At the GGA-PBEsol level, randomly placed P atoms on Si sites in CoSi [P213] (6.2 per 100 lattice sites, or 12% of the Si sites) shows a density of states at the Fermi level of 0.30 states/(eV atom).
At the r2SCAN on PBEsol geometries level, P randomly substituted for Cu in copper [Fm-3m, #225] (N_defects/N_sites = 2.9/100) shows a density of states at the Fermi level of 0.28 states/(eV atom).
At the r2SCAN + dilute-defect thermodynamics with r2SCAN vibrations level, the point defect V_Al in CuAl [C2/m, #12] (Wyckoff multiplicity 2, site symmetry 2/m, β = 125°) (remark: this method missed its lab check on diffusion in compounds) shows a log10 of the equilibrium concentration per lattice site at 400 °C (stoichiometric crystal) of -8.2, a log10 of the equilibrium concentration per lattice site at 400 °C (0.2 at.% excess Al) of -8.7 and a log10 of the equilibrium concentration per lattice site at 400 °C (0.2 at.% excess Cu) of -7.6.
At the detailed balance with unit sticking on optB88-vdW//rev-vdW-DF2 level, the WOF3/W(110) adsorption system (remark: the same calculation in rev-vdW-DF2 missed its lab check on binding energies) shows a log10 of the desorption rate constant in s⁻¹ (200 °C) of -29.0, a log10 of the desorption rate constant in s⁻¹ (300 °C) of -20.6 and a log10 of the desorption rate constant in s⁻¹ (400 °C) of -14.8.
At the PBE0-D3(BJ)//ωB97X-D3(BJ) level, the gas-phase dissociative ionization e⁻ + SnHEt3 → SnHEt2⁺ + C2H5 + 2 e⁻ (remark: not checked against measurements) shows a thermochemical threshold energy at 0 K of 9.11 eV.
According to r²SCAN, the (310) twin boundary of NiSi in its MnP-type structure (remark: not checked against measurements) has a work of separation of 3.39 J/m².
At the r2SCAN molecular dynamics level, the recoil ejection of Ge from the surface of clean Si0.5Ge0.5(100) p(2x2) slab with tilted dimers (kick 50° from the outward normal at a random open azimuth to the Ge atom, which has 2 Ge-Ge and 1 Ge-Si bonds to the surface and is outermost, 1.22 nm² cell at 0 K, one trajectory after a recoil of 11.74 eV) shows a force pulling the Ge back (at 153.13 fs) of 0.78 eV/Å and a force pulling the Ge back (at 193.26 fs) of 0.39 eV/Å.
According to a collision-limit estimate on r2SCAN-D4//PBE0-D3(BJ), the gas-phase reaction BiH2(OtBu) → BiH2 + OtBu (remark: not checked against measurements) has a log10 of an upper bound on the high-pressure rate constant in s⁻¹ (200 °C) of -5.2, a log10 of an upper bound on the high-pressure rate constant in s⁻¹ (300 °C) of -1.1 and a log10 of an upper bound on the high-pressure rate constant in s⁻¹ (400 °C) of 1.7.
According to HSE06 on r2SCAN geometries, a Zn atom (bonded to 4 O at 1.87 to 2.04 Å) in amorphous oxide of Ga and Zn in the atomic ratio 1:5 (defect-free, melt-quenched sample 2) (remark: such values missed their lab check; a learned potential made the glass) has a quadrupole coupling C_Q of ⁶⁷Zn of -19.5 MHz.
According to harmonic transition-state theory on optB88-vdW//rev-vdW-DF2, decomposition of adsorbed CCHCHCCHC to adsorbed CCHCHC and adsorbed CHC on the Co(0001) surface (remark: the same calculation in rev-vdW-DF2 missed its lab check on barriers; the saddle has no imaginary mode on a rigid slab; the barrier may be too low, as DFT didn't follow the whole path) has a log10 of the forward rate constant in s⁻¹ (200 °C) of 3.2, a log10 of the forward rate constant in s⁻¹ (300 °C) of 5.0, a log10 of the forward rate constant in s⁻¹ (400 °C) of 6.3 and a log10 of the backward rate constant in s⁻¹ (300 °C, per site at unit coverages) of 4.4.
According to HSE, Au on Si's site next to Te on Si's site in diamond cubic Si [Fd-3m] (net spin 2 μB at charge +1 and 1 μB at charge 0) (remark: the spin is unsure; such barriers missed their lab check, and real ones can be far lower) has a Marcus capture barrier (electron capture at charge +1) of 0.42 eV and a Marcus capture barrier (hole capture at charge 0) of 0.14 eV.
At the r²SCAN level, ruthenium monoaluminide [Pm-3m, #221] ([001] shear on (110) at fixed hydrostatic p = 8 GPa, other σij relaxed, σ and ε taken with respect to the unsheared state at p) (remark: run without spin, though a magnetic state lies lower at the highest stress; past the first instability in r2SCAN) shows a strain enthalpy (at 21% shear strain) of 216.6 meV/atom, a strain enthalpy (at 24.5% shear strain) of 275.1 meV/atom, a strain enthalpy (at 28% shear strain) of 332.3 meV/atom and a strain enthalpy (at 31.5% shear strain) of 388.5 meV/atom.
At the PBE0-D3(BJ)//ωB97X-D3(BJ) level, the gas-phase ion-pair formation e⁻ + CuCp(CO) → CuCp⁻ + CO⁺ + e⁻ (remark: not checked against measurements; a structure keeps a stray imaginary mode) shows a thermochemical threshold energy at 0 K of 15.19 eV.
At the LAK on r2SCAN geometries level, an O atom (bonded to 3 Ga at 1.84 to 1.87 Å) in amorphous form of Ga2O3 (defect-free, melt-quenched sample 3) (remark: such values missed their lab check; a learned potential made the glass) shows a quadrupole coupling C_Q of ¹⁷O of 5.43 MHz.
According to PBEsol on HSE06 geometries, the (V_Ga + H_i) complex in gallium mononitride (charge -1, spin 1/2, about C1 symmetry, nucleus: N with 3 Ga at 1.93 to 1.94 Å, with the most spin) has an isotropic ¹⁴N hyperfine coupling a of 21.9 MHz, an axial ¹⁴N hyperfine coupling b (A∥ = a + 2b) of 27.4 MHz, a quadrupole coupling eQVzz/h of ¹⁴N of 2.20 MHz and a net spin on the atom (in its Voronoi cell) of 0.601 electrons.
At the r²SCAN level, F hopping between interstitial positions in ScAl [Pm-3m, #221] (remark: not checked against measurements) shows a migration barrier for diffusion in three dimensions (without zero-point energy) of 1.06 eV and a migration barrier for diffusion in three dimensions (with zero-point energy) of 1.07 eV.